Simulation summary

When a V_O complex with 2 N replacing 2 neighboring O, near the a-SiO2/a-InGaZnO4 interface (at a depth of 0.7 Å in amorphous InGaZnO4 from interface 2) is calculated with TASK (remark: one site in one model; one charge is only metastable; its depth differs with its charge; the same calculation in HSE06 missed its lab check), the E(+3/+2) − EV, with EV of amorphous InGaZnO4 is -0.92 eV and the E(0/-1) − EV, with EV of amorphous InGaZnO4 is 2.92 eV. We ran TASK on gallium substituting for hafnium near the interface of amorphous HfO2 on amorphous InGaZnO4 (d = 5.9 Å from interface 2 into a-HfO2, local coordination 7 × O) (remark: one site in one model; the glass itself may hold the carrier; involves a charge at which the stack's own anions bond to each other; the same calculation in HSE06 missed its lab check) and found that its E(+1/-1) − EV, with EV of amorphous InGaZnO4 is 0.52 eV. We ran TASK on extra O atom at an interstitial site near the amorphous Al2O3/amorphous InGaZnO4 interface (d = 6.0 Å from interface 2 into the a-InGaZnO4, bonded to 2 O (charge +2), bonded to 1 Ga, 3 In and 1 Zn (charge -2)) (remark: one site in one model; a metastable level in HSE06; the defect moves or rebonds away from this site; the same calculation in HSE06 missed its lab check) and found that its E(0/-1) − EV, with EV of amorphous InGaZnO4 is 1.16 eV.